Simulation summary

Q: What does PBE+D3(BJ) give for a neutral Te-on-Ga antisite (site 4 of 4) in Ga4TeSeS2 (P3m1) (32-atom cell) (remark: doubtful: the moment doesn't fit the electron count, so bands are partly filled on this k-mesh)?
A: The total magnetization of the cell is 0.556 Bohr magnetons and the maximum local spin moment is 0.087 Bohr magnetons.

Q: What does HSE06 give for Sb on the Si site (site 1 of 2) in LaSi2TaO8 (I-4m2) (25% Sb) (remark: doubtful)?
A: The total magnetization of the cell is 0.500 Bohr magnetons and the maximum local spin moment is 0.114 Bohr magnetons.

Task: estimate the PBE result for a neutral N-site vacancy (site 4 of 4) in ordered Ge1.5Si1.5N4 (C2) (28-atom cell).
Answer: total magnetization of the cell 1 Bohr magnetons and maximum local spin moment 0.218 Bohr magnetons

Task: estimate the PBE result for Sb substituting for Ge in Mg2GeSiO6 (R3) (1 in 4).
Answer: total magnetization of the cell 1 Bohr magnetons and maximum local spin moment 0.246 Bohr magnetons

Task: estimate the PBEsol result for Sb on the Zn site (site 1 of 3) in ordered ZnSe0.8Te0.2 (I-4m2) (20% Sb) (remark: doubtful).
Answer: total magnetization of the cell 0.370 Bohr magnetons and maximum local spin moment 0.072 Bohr magnetons

Task: estimate the r2SCAN result for a neutral As-site vacancy (next to 4 In) in GaIn3P2As2 (Pmm2) (32-atom cell) (remark: doubtful: the moment doesn't fit the electron count, so bands are partly filled on this k-mesh).
Answer: total magnetization of the cell 0.706 Bohr magnetons and maximum local spin moment 0.077 Bohr magnetons

Task: estimate the PBEsol result for Zn on the In site (4-fold site) in AlGaIn2O6 (Cm) (1 in 6).
Answer: total magnetization of the cell 1 Bohr magnetons and maximum local spin moment 0.160 Bohr magnetons

Q: What does LDA give for I on the S site (site 1 of 5) in ordered Mg0.8Cd0.2S (R3m) (6.67% I) (remark: doubtful)?
A: The total magnetization of the cell is 0.001 Bohr magnetons and the maximum local spin moment is 0.000 Bohr magnetons.

Q: What does PBE give for neutral interstitial Al in Al4PN3 (P-43m) (32-atom cell) (remark: doubtful)?
A: The total magnetization of the cell is 0.161 Bohr magnetons and the maximum local spin moment is 0.007 Bohr magnetons.

Task: estimate the r2SCAN+rVV10 result for a neutral Co-on-Al antisite in Al2CoO4 (Fd-3m) (28-atom cell) (remark: doubtful: the moment doesn't fit the electron count, so bands are partly filled on this k-mesh).
Answer: total magnetization of the cell 1.638 Bohr magnetons and maximum local spin moment 2.646 Bohr magnetons

Task: estimate the PBEsol result for a neutral Mn-site vacancy in Ruddlesden-Popper MnSr2O4 (28-atom cell) (remark: doubtful).
Answer: total magnetization of the cell 0.186 Bohr magnetons and maximum local spin moment 2.021 Bohr magnetons

Q: What does optB88-vdW give for Ga on the Si site (site 1 of 2) in ordered Ge0.25Si0.75O2 (C2) (1 in 6)?
A: The total magnetization of the cell is 1 Bohr magnetons and the maximum local spin moment is 0.181 Bohr magnetons.

Q: What does PBE give for Zn substituting for Cu in Ba2CuO2Cl (R-3m) (1 in 4)?
A: The total magnetization of the cell is 0.984 Bohr magnetons and the maximum local spin moment is 0.252 Bohr magnetons.

Q: What does LDA give for Al on the Ge site in rhombohedral perovskite CsGeBr3 (1 in 7) (remark: doubtful)?
A: The total magnetization of the cell is 0.996 Bohr magnetons.

Q: What does PBEsol give for Al substituting for Sn in Sr2HfSnO6 (C2/m) (1 in 4) (remark: doubtful: the moment doesn't fit the electron count, so bands are partly filled on this k-mesh)?
A: The total magnetization of the cell is 0.779 Bohr magnetons and the maximum local spin moment is 0.108 Bohr magnetons.

Q: What does LDA give for Bi on the Te site (next to 3 Ge) in a sheet of GeSb2SeTe3 (1 in 12) (remark: doubtful)?
A: The total magnetization of the cell is 0.026 Bohr magnetons and the maximum local spin moment is 0.002 Bohr magnetons.

Q: What does PBE+D3(BJ) give for a neutral W-site vacancy (next to 6 Se) in ordered WS0.5Se1.5 (P3m1) (24-atom cell) (remark: doubtful: the moment doesn't fit the electron count, so bands are partly filled on this k-mesh)?
A: The total magnetization of the cell is 0.746 Bohr magnetons and the maximum local spin moment is 0.058 Bohr magnetons.

Q: What does HSEsol give for As on the Ge site (site 1 of 2) in Si3Ge2Sn (P3m1) (12.5% As) (remark: doubtful)?
A: The total magnetization of the cell is 0.500 Bohr magnetons and the maximum local spin moment is 0.015 Bohr magnetons.

Q: What does RPBE give for Pb substituting for Ga (site 2 of 3) in Ga3AlO6 (Cm) (1 in 9) (remark: doubtful)?
A: The total magnetization of the cell is 0.925 Bohr magnetons.

Task: estimate the r2SCAN+D3(BJ) result for a neutral Ti-site vacancy (site 1 of 2) in VTi2HfO8 (Pm) (24-atom cell).
Answer: total magnetization of the cell 2 Bohr magnetons and maximum local spin moment 0.644 Bohr magnetons

Q: What does PBE give for a neutral Li-site vacancy in NbTaLiNaO6 (R3) (40-atom cell)?
A: The total magnetization of the cell is 1 Bohr magnetons and the maximum local spin moment is 0.097 Bohr magnetons.

Task: estimate the LAK result for Al on the Si site (6-fold site) in Si3N4 (I41/amd) (1 in 12) (remark: doubtful: the moment doesn't fit the electron count, so bands are partly filled on this k-mesh).
Answer: total magnetization of the cell 0.592 Bohr magnetons and maximum local spin moment 0.077 Bohr magnetons

Task: estimate the LDA result for B substituting for Si (site 2 of 2) in HfZrSi2O8 (I-4m2) (1 in 8).
Answer: total magnetization of the cell 1 Bohr magnetons and maximum local spin moment 0.192 Bohr magnetons

Q: What does r2SCAN give for a neutral Sb-site vacancy in Al3SbP2 (Cc) (36-atom cell)?
A: The total magnetization of the cell is 0.999 Bohr magnetons and the maximum local spin moment is 0.124 Bohr magnetons.

Task: estimate the r2SCAN result for a neutral Hf-on-Mn antisite in MnHfO3 (R3c) (40-atom cell) (remark: doubtful: the moment doesn't fit the electron count, so bands are partly filled on this k-mesh).
Answer: total magnetization of the cell 3.147 Bohr magnetons and maximum local spin moment 3.941 Bohr magnetons

Q: What does PBEsol give for Bi on the W site (site 1 of 2) in a sheet of MoW2S6 (16.7% Bi) (remark: doubtful: the moment doesn't fit the electron count, so bands are partly filled on this k-mesh)?
A: The total magnetization of the cell is 0.557 Bohr magnetons and the maximum local spin moment is 0.078 Bohr magnetons.

Task: estimate the PBEsol result for O on the F site (site 2 of 4) in CsAs4F13 (I-4) (1 in 26).
Answer: total magnetization of the cell 1 Bohr magnetons and maximum local spin moment 0.153 Bohr magnetons

Q: What does PBEsol give for a neutral Ca-site vacancy in WCaBa2O6 (I4/m) (40-atom cell)?
A: The total magnetization of the cell is 2 Bohr magnetons and the maximum local spin moment is 0.107 Bohr magnetons.

Q: What does HSE06 give for a neutral Se vacancy (next to 1 Cu and 3 In) in CuInSe2 (P3m1) (36-atom cell)?
A: The total magnetization of the cell is 0.000 Bohr magnetons and the maximum local spin moment is 0.128 Bohr magnetons.

Task: estimate the PBE result for a neutral vanadium-site vacancy in rutile-type VF2 (24-atom cell).
Answer: total magnetization of the cell 19 Bohr magnetons and maximum local spin moment 2.633 Bohr magnetons

Task: estimate the r2SCAN result for In substituting for Zr in Ba2ZrSnO6 (P4/mmm) (1 in 4) (remark: doubtful: the moment doesn't fit the electron count, so bands are partly filled on this k-mesh).
Answer: total magnetization of the cell 0.777 Bohr magnetons and maximum local spin moment 0.052 Bohr magnetons

Q: What does HSEsol give for a neutral P vacancy (site 2 of 5) in GaAl4P5 (Cm) (30-atom cell) (remark: doubtful)?
A: The total magnetization of the cell is 0.500 Bohr magnetons and the maximum local spin moment is 0.066 Bohr magnetons.